Computed values

[r2SCAN] cubic NiPd2Sn [No. 225], same cell size and shape as Pd2AgSn: net magnetization = 0.1 μB/atom
[r2SCAN] trigonal Hg2S5Se3Zn6 [No. 156]: E_form = -0.7 eV/atom
[r2SCAN+D3(BJ)] monoclinic HfS8Sn2Zr [No. 12]: E_form = -1.2 eV/atom
[PBEsol] Hf2ZrRh [P4/mmm]: E_form = -0.5 eV/atom
[r2SCAN] MgHfNi2 [Immm]: a-axis lattice constant = 4.363 Å, b = 4.364 Å, unit-cell edge length c = 6.152 Å, mass per unit volume = 9.080 g/cm^3, average distance from each atom to its closest neighbor = 2.669 Å, average distance d_avg from Hf to the 8 nearest atoms = 2.669 Å
[r2SCAN] cubic CaIn2Mg [No. 225]: calculated energy band gap = 0.0 eV
[r2SCAN] cubic BaLaZn4 [No. 216]: E_form = -0.2 eV/atom
[PBEsol] tetragonal Ga2MoRh3 [No. 123]: atomic volume = 14 A^3/atom
[PBEsol] tetragonal N4NbV2Zr [No. 123] (remark: not the ground state): density of states within about 0.2 eV of the Fermi energy = 0.737 states/eV per atom, near-EF spin polarization = 17.91 %, Voigt–Reuss–Hill shear modulus = 154.4 GPa, Young's modulus (Voigt–Reuss–Hill average) = 391.3 GPa, elastic stiffness constant C11 = 491.3 GPa, elastic stiffness constant C12 = 249.3 GPa
[PBEsol] NaIrSSe [R3m]: me* = 0.25 m_0
[HSE12s] tetragonal Co2NbRu [No. 123]: atomic volume = 12 A^3/atom
[HSE06] trigonal MgS2SeZn2 [No. 156]: calculated minimum direct band gap = 2.849 eV, reciprocal of the direction-averaged inverse hole effective mass = 0.414 m_0
[LDA] cubic Co3Mn [No. 221]: frequency of the lowest Γ-point optical mode (negative values denote imaginary frequencies) = 233.7 cm-1
[PBEsol] hexagonal Sn5Sr [No. 191]: ρλ along the c-axis = 17.34 10⁻¹⁶ Ω m²
[r2SCAN] tetragonal NbNi [No. 123]: (ρλ)_ab = 5.946 10⁻¹⁶ Ω m², ρλ along the c-axis = 6.511 10⁻¹⁶ Ω m²
[OFR2] monoclinic Cd3MgTe4 [No. 12]: atomic volume = 27 A^3/atom